Computed values

Ti6RuRh (space group I4/mmm) / r2SCAN+SOC / DOS within ~0.2 eV of EF 1.169 states/eV per atom
CrTe2 (space group Pnnm), +1% biaxial strain in the (001) plane / DFT-PBEsol (remark: not the ground state) / DOS within ~0.2 eV of EF 0.551 states/eV per atom / maximum site-projected spin moment 2.340 μB / strain energy 2.144 meV/atom / average in-plane stress (tensile positive) 1.490 GPa
Mn2CoSn (space group F-43m), at 20 GPa / DFT-PBEsol / DOS within ~0.2 eV of EF 0.946 states/eV per atom / mean magnitude of the group velocity on the Fermi surface 1.089 10⁵ m/s / spin polarisation of the electronic states near the Fermi level 95.74 % / maximum site-projected spin moment 2.578 μB
ScNiAl2 (space group Cmcm, No. 63), +3.6% uniaxial strain along [100], other dimensions held / DFT-PBEsol / DOS within ~0.2 eV of EF 0.479 states/eV per atom / strain energy 11.67 meV/atom / stress along the uniaxial loading direction (positive for tension) 6.559 GPa
Mg4Pd3Au (space group R-3m, No. 166) / DFT-r2SCAN / DOS within ~0.2 eV of EF 0.320 states/eV per atom
B2 RuAl (space group Pm-3m), +1.6% biaxial strain in the (110) plane / PBEsol+SOC / DOS within ~0.2 eV of EF 0.796 states/eV per atom / mean magnitude of the group velocity on the Fermi surface 5.447 10⁵ m/s
Au6InSn2 (space group C2/m, No. 12) / BEEF-vdW / DOS within ~0.2 eV of EF 0.349 states/eV per atom
Zr2Ta3Cr (space group R-3m, No. 166) / rMS-RPBEl / DOS within ~0.2 eV of EF 1.440 states/eV per atom
RuCu3Al4 (space group P4/mmm, No. 123) / DFT-r2SCAN / DOS within ~0.2 eV of EF 0.347 states/eV per atom / arithmetic mean of the Voigt and Reuss shear moduli 62.80 GPa / aggregate Young's modulus Y (VRH) 166.1 GPa / elastic constant C11 274.8 GPa / elastic constant C12 51.39 GPa / elastic constant C13 139.3 GPa
CaPdPO6 (space group P312), -3.6% biaxial strain in the (0001) plane / TM (remark: doubtful: the average over energy may be far from the value at the Fermi level itself, and can even change the other way) / DOS within ~0.2 eV of EF 0.671 states/eV per atom
Y4Hf3 (space group I4/mmm, No. 139) / DFT-HSE06 (remark: doubtful: the average over energy may be far from the value at the Fermi level itself, and can even change the other way) / DOS within ~0.2 eV of EF 0.973 states/eV per atom
CoCuO4 (space group Cmmm, No. 65), on the lattice of IrCuO4 / DFT-r2SCAN / DOS within ~0.2 eV of EF 0.434 states/eV per atom / spin polarisation of the electronic states near the Fermi level -72.28 % / arithmetic mean of the Voigt and Reuss shear moduli 59.96 GPa / aggregate Young's modulus Y (VRH) 152.3 GPa / maximum site-projected spin moment 0.962 μB / isotropic Poisson ratio (VRH) 0.270
La5As4Bi (space group I4/mmm, No. 139), -3% uniaxial strain along [110] / DFT-PBEsol / DOS within ~0.2 eV of EF 0.117 states/eV per atom / strain energy 14.97 meV/atom / stress along the uniaxial loading direction (positive for tension) -5.583 GPa
Y4BiSb3 (space group Cmmm, No. 65) / DFT-PBEsol / DOS within ~0.2 eV of EF 0.153 states/eV per atom
PbSi3C2Ge2 (space group P-4m2, No. 115) / DFT (LDA) / DOS within ~0.2 eV of EF 0.171 states/eV per atom
VTa8 (space group I4/mmm, No. 139), on the lattice of VMo8 / DFT-r2SCAN / DOS within ~0.2 eV of EF 1.139 states/eV per atom / arithmetic mean of the Voigt and Reuss shear moduli 93.85 GPa / aggregate Young's modulus Y (VRH) 256.3 GPa / elastic constant C11 438.7 GPa / elastic constant C12 259.4 GPa / elastic constant C13 256.1 GPa
Pt3HgIn2 (space group P4/mmm, No. 123) / DFT-PBEsol / DOS within ~0.2 eV of EF 0.441 states/eV per atom
Nb6NiCu (space group Pm-3, No. 200) / DFT-r2SCAN / DOS within ~0.2 eV of EF 1.273 states/eV per atom / arithmetic mean of the Voigt and Reuss shear moduli 79.36 GPa / aggregate Young's modulus Y (VRH) 208.1 GPa / elastic constant C11 344.2 GPa / elastic constant C12 103.8 GPa / elastic constant C44 59.74 GPa
MoIrCu2Al2 (space group Fmm2, No. 42) / DFT-HSE06 / DOS within ~0.2 eV of EF 0.445 states/eV per atom
CaLaCd (space group I4mm, No. 107) / DFT-PBEsol / DOS within ~0.2 eV of EF 0.951 states/eV per atom / mean magnitude of the group velocity on the Fermi surface 2.968 10⁵ m/s / arithmetic mean of the Voigt and Reuss shear moduli 16.55 GPa / aggregate Young's modulus Y (VRH) 42.03 GPa / elastic constant C11 44.76 GPa / elastic constant C12 14.86 GPa
YPd4Cu2Si (space group R-3m), -1.5% biaxial strain in the (0001) plane / DFT-PBEsol / DOS within ~0.2 eV of EF 0.461 states/eV per atom / strain energy 4.986 meV/atom / average in-plane stress (tensile positive) -3.642 GPa
Nb2Pd3Ag (space group P4mm, No. 99), on the lattice of Hf2Pd3Ag / LAK / DOS within ~0.2 eV of EF 0.671 states/eV per atom
ZrMnGe (space group I4/mmm, No. 139), +2.25% uniaxial strain along [001] / PBEsol+SOC / DOS within ~0.2 eV of EF 0.729 states/eV per atom / maximum site-projected spin moment 2.007 μB / largest single-atom μ_orb (magnitude) 0.014 μB
Np2Pt2Sn (space group P4/mbm, No. 127) / DFT-PBEsol / DOS within ~0.2 eV of EF 3.121 states/eV per atom / spin polarisation of the electronic states near the Fermi level 80.27 % / maximum site-projected spin moment 3.275 μB
Ca2Pd6Ga (space group C2/m, No. 12), +1% uniaxial strain along [100] / DFT-PBEsol / DOS within ~0.2 eV of EF 0.371 states/eV per atom / strain energy 0.578 meV/atom / stress along the uniaxial loading direction (positive for tension) 1.077 GPa
Ti2Nb2Cu3 (space group P3m1, No. 156) / DFT-r2SCAN / DOS within ~0.2 eV of EF 1.050 states/eV per atom
Mn2FeNi2CoAl2 (space group P-4m2, No. 115), on the lattice of Mn2FeIr2CoAl2 / AM05 / DOS within ~0.2 eV of EF 0.539 states/eV per atom / spin polarisation of the electronic states near the Fermi level 66.21 % / maximum site-projected spin moment 3.043 μB
Ca4Ni4Al (space group C2/m) / DFT-r2SCAN (remark: doubtful) / DOS within ~0.2 eV of EF 0.490 states/eV per atom
Ti5ZnGa2 (space group I4/mmm, No. 139) / MN12-L / DOS within ~0.2 eV of EF 0.847 states/eV per atom
FeSi-type PtAl, +1.5% uniaxial strain along [110], other dimensions held / r2SCAN+SOC / DOS within ~0.2 eV of EF 0.195 states/eV per atom / strain energy 3.071 meV/atom / stress along the uniaxial loading direction (positive for tension) 4.412 GPa
GeSiC (space group P-3m1, No. 164) / DFT-r2SCAN / DOS within ~0.2 eV of EF 0.164 states/eV per atom
Ge2SnSe2Te2 (space group C2/m) / r2SCAN+rVV10 (remark: doubtful: it relaxed to a cell whose proportions differ from the given one's by over 8%) / DOS within ~0.2 eV of EF 0.240 states/eV per atom